Calculated properties

Q: What does LAK on r2SCAN geometries give for an O atom (bonded to 3 In; 3.48 Å from the defect) at an O vacancy holding one H (charge +1; as H on metal; the missing O was bonded to 3 Ga; nearest metals Ga at 1.7 Å, Ga at 1.9 Å, Ga at 2.4 Å, Ga at 3.6 Å and Ga at 3.8 Å) in amorphous In-Ga-Zn oxide (In:Ga:Zn = 1:4:1) (remark: such values missed their lab check; a learned potential made the glass)?
A: The ¹⁷O quadrupolar coupling constant C_Q is 4.57 MHz.

Task: estimate the HSE06 on r2SCAN geometries result for an O atom (bonded to 2 In and 1 Ga; 3.13 Å from the defect) at an O vacancy (charge +2; the missing O was bonded to 1 In and 2 Ga; nearest metals Ga at 1.8 Å, In at 2.1 Å, Ga at 2.6 Å, Ga at 3.2 Å and In at 3.3 Å) in amorphous In-Ga oxide (In:Ga = 1:2) (remark: such values missed their lab check; a learned potential made the glass; includes a lasting rearrangement of the glass).
Answer: ¹⁷O quadrupolar coupling constant C_Q 5.43 MHz

Task: estimate the LAK on r2SCAN geometries result for an O atom (bonded to 3 Ga; to 1 In and 3 Ga without the defect; 3.03 Å from the defect) at an O vacancy holding one H (charge +1; as H on metal; the missing O was bonded to 3 In and 1 Ga; nearest metals In at 2.5 Å, In at 2.5 Å, In at 2.7 Å, Ga at 2.7 Å and In at 3.0 Å) in amorphous In-Ga oxide (In:Ga = 1:1) (remark: such values missed their lab check; a learned potential made the glass; includes a lasting rearrangement of the glass).
Answer: ¹⁷O quadrupolar coupling constant C_Q 4.25 MHz

Task: estimate the HSE06 on r2SCAN geometries result for an O atom (bonded to 1 Ga and 3 Zn at 1.87 to 2.15 Å) in non-crystalline Ga-Zn oxide of metal composition Ga:Zn = 1:5 (defect-free, quenched sample 6) (remark: such values missed their lab check; a learned potential made the glass).
Answer: ¹⁷O quadrupolar coupling constant C_Q 2.03 MHz

Task: estimate the LAK on r2SCAN geometries result for an O atom (bonded to 2 In and 2 Zn; 3.35 Å from the defect) at an O vacancy with one H 3.7 Å away (charge -1; as H on metal; the missing O was bonded to 1 In and 2 Zn; the metals nearest to the vacant site are Zn at 1.7 Å, In at 1.8 Å, Zn at 1.8 Å, Zn at 3.0 Å and In at 3.4 Å) in non-crystalline In-Zn oxide of metal composition In:Zn = 2:1 (remark: such values missed their lab check; a learned potential made the glass; it may ionize in a larger cell; metals trap two of the electrons, and in HSE06 such forms are almost never as stable as charge +1; the sign means little, as η is near 1).
Answer: ¹⁷O quadrupolar coupling constant C_Q 2.21 MHz

Q: What does r²SCAN give for an O atom (bonded to 3 In and 1 Zn; 2.71 Å from the defect) at an O vacancy holding one H (charge +1; as H on metal; the missing O was bonded to 3 In; nearest metals In at 2.0 Å, In at 2.3 Å, In at 2.3 Å, Zn at 3.0 Å and In at 3.4 Å) in non-crystalline In-Zn oxide of metal composition In:Zn = 5:1 (remark: such values missed their lab check; a learned potential made the glass)?
A: The ¹⁷O quadrupolar coupling constant C_Q is -1.07 MHz and the asymmetry parameter η of the electric field gradient tensor is 0.80.

Q: What does LAK on r2SCAN geometries give for an O atom (bonded to 1 In and 2 Ga; 3.74 Å from the defect) at an O vacancy holding two H (charge 0; as two H on metals; the missing O was bonded to 2 In and 2 Ga; nearest metals Ga at 2.2 Å, In at 2.3 Å, In at 2.4 Å, Ga at 2.5 Å and In at 3.4 Å) in amorphous multicomponent oxide with In, Ga and Zn cations in a mole ratio of 2:3:1 (remark: such values missed their lab check; a learned potential made the glass)?
A: The ¹⁷O quadrupolar coupling constant C_Q is 5.29 MHz.

Task: estimate the r²SCAN result for an O atom (bonded to 1 In and 3 Zn; 2.88 Å from the defect) at an O vacancy holding one H (charge +1; as H on metal; the missing O was bonded to 1 In, 1 Ga and 2 Zn; nearest metals Zn at 1.8 Å, Zn at 1.9 Å, In at 2.2 Å, Ga at 2.3 Å and Zn at 3.4 Å) in amorphous multicomponent oxide with In, Ga and Zn cations in a mole ratio of 2:1:3 (remark: such values missed their lab check; a learned potential made the glass).
Answer: ¹⁷O quadrupolar coupling constant C_Q 1.72 MHz and asymmetry parameter η of the electric field gradient tensor 0.33

Task: estimate the HSE06 on r2SCAN geometries result for an O atom (bonded to 2 In and 1 Zn; 2.96 Å from the defect) at an O vacancy with one H 2.5 Å away (charge -1; as H on metal; the missing O was bonded to 4 In; the metals nearest to the vacant site are In at 1.9 Å, In at 2.0 Å, In at 2.5 Å, In at 2.7 Å and Ga at 3.6 Å) in amorphous InGaZnO4 with a low mass density of 5.53 g cm⁻³ (remark: such values missed their lab check; a learned potential made the glass; metals trap two of the electrons, and in HSE06 such forms are almost never as stable as charge +1; includes a lasting rearrangement of the glass).
Answer: ¹⁷O quadrupolar coupling constant C_Q 5.39 MHz

Task: estimate the LAK on r2SCAN geometries result for an O atom (bonded to 2 In and 1 Zn; to 2 In, 1 Ga and 1 Zn without the defect; 3.29 Å from the defect) at interstitial H (charge -1; as a hydroxyl; nearest metals Ga at 2.5 Å, In at 2.6 Å, Zn at 2.6 Å, Zn at 3.0 Å and In at 3.1 Å) in amorphous In-Ga-Zn oxide (In:Ga:Zn = 3:2:1) (remark: such values missed their lab check; a learned potential made the glass; it may ionize in a larger cell; metals trap two of the electrons, and in HSE06 such forms are almost never as stable as charge +1; includes a lasting rearrangement of the glass).
Answer: ¹⁷O quadrupolar coupling constant C_Q 3.41 MHz

Task: estimate the HSE06 on r2SCAN geometries result for an O atom (bonded to 1 Ga and 2 Zn at 1.78 to 1.98 Å) in amorphous Ga-Zn oxide (Ga:Zn = 2:1) (defect-free, quenched sample 7) (remark: such values missed their lab check; a learned potential made the glass).
Answer: ¹⁷O quadrupolar coupling constant C_Q 5.35 MHz

Q: What does r²SCAN give for an O atom (bonded to 4 Zn at 1.97 to 2.00 Å) in amorphous In-Ga-Zn oxide (In:Ga:Zn = 1:3:6) (defect-free, quenched sample 7) (remark: such values missed their lab check; a learned potential made the glass)?
A: The ¹⁷O quadrupolar coupling constant C_Q is 1.73 MHz and the asymmetry parameter η of the electric field gradient tensor is 0.55.

Task: estimate the HSE06 on r2SCAN geometries result for an O atom (bonded to 3 In and 1 Zn; 3.24 Å from the defect) at an O vacancy (charge 0; the missing O was bonded to 2 In and 2 Zn; nearest metals In at 1.2 Å, Zn at 2.0 Å, In at 2.5 Å, Zn at 2.7 Å and Zn at 3.6 Å) in non-crystalline In-Zn oxide of metal composition In:Zn = 1:5 (remark: such values missed their lab check; a learned potential made the glass).
Answer: ¹⁷O quadrupolar coupling constant C_Q -2.63 MHz

Task: estimate the r²SCAN result for an O atom (bonded to 3 Ga; 3.17 Å from the defect) at an O vacancy (charge 0; the missing O was bonded to 2 Ga and 1 Zn; nearest metals Zn at 1.4 Å, Ga at 1.7 Å, Ga at 3.0 Å, Ga at 3.1 Å and Ga at 3.4 Å) in non-crystalline Ga-Zn oxide of metal composition Ga:Zn = 1:1 (remark: such values missed their lab check; a learned potential made the glass).
Answer: ¹⁷O quadrupolar coupling constant C_Q 5.74 MHz and asymmetry parameter η of the electric field gradient tensor 0.32

Task: estimate the LAK on r2SCAN geometries result for an O atom (bonded to 3 In and 1 Ga; 3.54 Å from the defect) at an O vacancy (charge +2; the missing O was bonded to 2 In and 2 Ga; nearest metals Ga at 2.3 Å, Ga at 2.3 Å, In at 2.4 Å, In at 2.4 Å and In at 3.6 Å) in non-crystalline In-Ga oxide of metal composition In:Ga = 2:1 (remark: such values missed their lab check; a learned potential made the glass).
Answer: ¹⁷O quadrupolar coupling constant C_Q 2.20 MHz

Q: What does HSE06 on r2SCAN geometries give for an O atom (bonded to 2 In and 2 Zn; 3.48 Å from the defect) at an O vacancy (charge +2; the missing O was bonded to 1 In and 3 Zn; nearest metals Zn at 1.9 Å, Zn at 2.3 Å, In at 2.3 Å, Zn at 2.6 Å and Zn at 2.9 Å) in non-crystalline In-Zn oxide of metal composition In:Zn = 1:2 (remark: such values missed their lab check; a learned potential made the glass)?
A: The ¹⁷O quadrupolar coupling constant C_Q is -2.10 MHz.

Task: estimate the LAK on r2SCAN geometries result for an O atom (bonded to 3 Ga and 1 Zn; 3.45 Å from the defect) at interstitial H (charge +1; as a hydroxyl; nearest metals Ga at 2.4 Å, Zn at 2.5 Å, Zn at 2.5 Å, Ga at 2.6 Å and Ga at 2.8 Å) in amorphous Ga-Zn oxide (Ga:Zn = 5:1) (remark: such values missed their lab check; a learned potential made the glass).
Answer: ¹⁷O quadrupolar coupling constant C_Q -2.66 MHz

Q: What does HSE06 on r2SCAN geometries give for an O atom (bonded to 1 Ga and 2 Zn; to 1 In, 1 Ga and 2 Zn without the defect; 2.88 Å from the defect) at an O vacancy (charge 0; the missing O was bonded to 1 In, 1 Ga and 2 Zn; nearest metals In at 1.5 Å, Zn at 1.8 Å, Ga at 2.0 Å, Zn at 2.5 Å and Ga at 3.6 Å) in amorphous In-Ga-Zn oxide (In:Ga:Zn = 1:3:2) (remark: such values missed their lab check; a learned potential made the glass; the sign means little, as η is near 1)?
A: The ¹⁷O quadrupolar coupling constant C_Q is -3.01 MHz.

Task: estimate the r²SCAN result for an O atom (bonded to 2 In and 2 Zn; 3.15 Å from the defect) at an O vacancy holding two H (charge 0; as two H on metals; the missing O was bonded to 1 In and 2 Zn; nearest metals Zn at 2.0 Å, In at 2.0 Å, Zn at 2.3 Å, In at 3.2 Å and Ga at 3.5 Å) in amorphous multicomponent oxide with In, Ga and Zn cations in a mole ratio of 3:1:2 (remark: such values missed their lab check; a learned potential made the glass).
Answer: ¹⁷O quadrupolar coupling constant C_Q 2.62 MHz and asymmetry parameter η of the electric field gradient tensor 0.80

Q: What does r²SCAN give for an O atom (bonded to 3 Ga; 3.52 Å from the defect) at interstitial H (charge -1; as a hydroxyl; nearest metals Ga at 2.4 Å, Ga at 2.4 Å, Ga at 2.6 Å, Ga at 2.6 Å and Ga at 2.6 Å) in am-Ga2O3 (remark: such values missed their lab check; a learned potential made the glass; metals trap two of the electrons; includes a lasting rearrangement of the glass)?
A: The ¹⁷O quadrupolar coupling constant C_Q is 6.74 MHz and the asymmetry parameter η of the electric field gradient tensor is 0.27.

Task: estimate the r²SCAN result for an O atom (bonded to 3 In and 1 Ga at 1.97 to 2.27 Å) in amorphous In-Ga-Zn oxide (In:Ga:Zn = 1:2:1) (defect-free, quenched sample 8) (remark: such values missed their lab check; a learned potential made the glass).
Answer: ¹⁷O quadrupolar coupling constant C_Q -2.29 MHz and asymmetry parameter η of the electric field gradient tensor 0.12

Task: estimate the LAK on r2SCAN geometries result for an O atom (bonded to 4 Zn; 3.08 Å from the defect) at an O vacancy (charge +2; the missing O was bonded to 1 In and 3 Zn; nearest metals Zn at 2.2 Å, Zn at 2.2 Å, In at 2.6 Å, Zn at 2.6 Å and Zn at 3.5 Å) in non-crystalline In-Zn oxide of metal composition In:Zn = 1:3 (remark: such values missed their lab check; a learned potential made the glass).
Answer: ¹⁷O quadrupolar coupling constant C_Q 3.05 MHz

Task: estimate the LAK on r2SCAN geometries result for an O atom (bonded to 1 Ga and 3 Zn; 3.45 Å from the defect) at interstitial H (charge +1; as a hydroxyl; nearest metals Zn at 2.2 Å, Ga at 2.5 Å, Zn at 2.5 Å, Zn at 2.9 Å and Ga at 3.0 Å) in amorphous Ga-Zn oxide (Ga:Zn = 1:2) (remark: such values missed their lab check; a learned potential made the glass).
Answer: ¹⁷O quadrupolar coupling constant C_Q -2.55 MHz

Q: What does LAK on r2SCAN geometries give for an O atom (bonded to 3 Ga; 3.28 Å from the defect) at an O vacancy holding one H (charge -1; as H on metal; the missing O was bonded to 3 Ga; nearest metals Ga at 1.8 Å, Ga at 1.8 Å, Ga at 2.6 Å, Ga at 3.4 Å and Ga at 3.5 Å) in amorphous In-Ga oxide (In:Ga = 1:5) (remark: such values missed their lab check; a learned potential made the glass; metals trap two of the electrons, and in HSE06 such forms are almost never as stable as charge +1; includes a lasting rearrangement of the glass)?
A: The ¹⁷O quadrupolar coupling constant C_Q is 4.36 MHz.